First-principles data

According to B3LYP-D4/C-PCM with 12 explicit outer waters, [Pt(NH₂OH)₂(H₂O)₂]2+ in water (square planar, singlet, ligand bound by 2 amine N, protonated at O on N ×2; ligand, in any protonation state: hydroxylamine) has a mean platinum–amine nitrogen bond length of 2.029 angstrom, a Pt–water bond distance (avg.) of 2.084 angstrom, a count of donated hydrogen bonds to outer-sphere water of 8 and a hydrogen-bond number NHB (donor: outer waters, acceptor: solute) of 3.